First-principles data

Crystal & Space group & Case & Method & Perpendicular strain ε_⊥ along the (0001) normal [%] \\
\hline
Ga3PAs2 & P3m1 & +1% biaxial strain in the (0001) plane & PBE & -0.405 \\
SrMgSe2 (strontium magnesium selenide) & R-3m, no. 166 & +1.5% biaxial strain in the (0001) plane & PBEsol & -1.142 \\